Compound & Symmetry & Case & Theory & Remark & Result & measured \\
\hline
AgSn$_2$Bi intermetallic & Cmcm & - & DFT-PBEsol & - & density of states within about 0.2 eV of the Fermi level 0.469 states/eV per atom; shear modulus (Hill average) 10.93 GPa; Young's modulus (Hill average) 31.04 GPa; Poisson's ratio (Hill average) 0.420; longitudinal speed of sound in a polycrystal 2.931 km/s; transverse speed of sound in a polycrystal 1.090 km/s & - \\
TaW2Mo5 & I4/mmm & Zr substituting for W, 1 in 8 & OFR2 & - & density of states within about 0.4 eV of the Fermi level 0.488 states/eV per atom & - \\
iron cobalt germanide (Fe$_2$Co$_2$Ge) & R-3m & (0001) surface, slab thickness = 12.4 Å & DFT-r2SCAN & - & surface energy 2.37 J/m² & - \\
IrPtSn$_4$ intermetallic & P4/mmm & (101) surface, slab thickness = 3.7 Å & SCAN+rVV10 & - & calculated band gap 0.00 eV & - \\
TiTa$_5$Pt$_2$ intermetallic & P-4m2 & - & AM05 & - & calculated band gap 0.00 eV & - \\
In8TeS2Se5 & Pm & sheet, 1 layer & HISS & - & calculated smallest direct gap 2.625 eV & - \\
strontium hafnium nitride (SrHf$_2$N$_3$) & C2/m & - & r2SCAN+SOC & - & density of states within about 0.4 eV of the Fermi level 0.253 states/eV per atom & - \\
CuAgIn$_4$As$_2$Te$_4$ & C222 & - & vdW-DF3-opt2 & - & formation energy -0.19 eV per atom & - \\
Y$_3$NbRu$_4$ intermetallic & P4/mmm & (110) surface, slab thickness = 9.3 Å & DFT-PBEsol & - & surface energy 1.80 J/m² & - \\
ZrCd intermetallic & P4/nmm & - & DFT-r2SCAN & - & lattice constant a 3.113 Å; lattice constant c 9.004 Å; density 7.748 g/cm³; mean distance to the nearest neighbour 3.089 Å; shortest distance between two atoms 3.064 Å & a = 3.124, c = 8.75 Å (B11) \\
Au4In5Sn3 & Cm & Ga substituting for In (site 3 of 5), 1 in 15 & r2SCAN+SOC & - & density of states within about 0.4 eV of the Fermi level 0.323 states/eV per atom & - \\
YNi$_2$Zn$_4$ intermetallic & P4$_2$/mnm & - & DFT-PBEsol & - & lowest optical phonon at the zone centre (negative if imaginary) 69.85 cm⁻¹ & - \\
MoPt2-type WPt$_2$(010) & - & slab thickness = 3.9 Å & DFT (LDA) & - & calculated band gap 0.00 eV & - \\
Ca$_2$Ir$_2$GeSi & P4mm & neutral Si vacancy, vs. pure elements, 24 atoms/cell & DFT-r2SCAN & - & formation energy 3.35 eV & - \\
RhPO$_5$ & C2/c & neutral Rh vacancy, vs. pure elements, 28 atoms/cell & r2SCAN+D3(BJ) & doubtful: it includes the strain energy of another functional's geometry & formation energy 8.03 eV & - \\
silver bismuth tungsten oxide (AgBiW$_2$O$_8$) & C2/m & - & SCAN+rVV10 & - & calculated band gap 2.85 eV & - \\
Hf$_5$Co$_2$Pt intermetallic & Fmmm & Pd at the Pt position, site fraction 1/4 & DFT-PBEsol & - & substitution energy 1.05 eV & - \\
half-Heusler ErNiSb(110) & - & slab thickness = 6.6 Å & PET-OMat-S (machine-learned potential) & - & surface energy 1.24 J/m² & - \\
calcium zinc silicide (Ca$_3$Zn$_2$Si$_4$) & C2/m & (110) surface, slab thickness = 7.7 Å & DFT-PBEsol & - & density of states within about 0.2 eV of the Fermi level 0.324 states/eV per atom & - \\
lithium copper silver oxide (Li$_{10}$CuAgO$_8$) & C2/m & - & WC & doubtful & hole mass (harmonic mean over directions) 3.919 m_e & - \\
TiNb3CN3 & R3m & (11-20) surface, 7.7 Å film & DFT-r2SCAN & - & surface energy 2.64 J/m² & - \\
Tl$_2$ReCl$_2$Br$_4$(001) & C2/m & slab thickness = 17.7 Å & DFT-r2SCAN & not the ground state & ionization energy 6.11 eV & - \\
yttrium nickel aluminum germanide (Y$_3$NiAl$_3$Ge$_2$) & P31m & Si at the Ge position, site fraction 1/6 & DFT-r2SCAN & - & lattice constant a 6.921 Å; lattice constant c 4.164 Å; mean distance from the doped site to its 9 nearest neighbours 2.874 Å; change in volume per atom -0.397 % & - \\
zinc telluride (ZnTe) & R-3m & neutral Zn vacancy, Te-rich environment, 28 atoms per supercell & PET-OMat-S+D3(BJ) (machine-learned potential) & - & formation energy 0.83 eV & - \\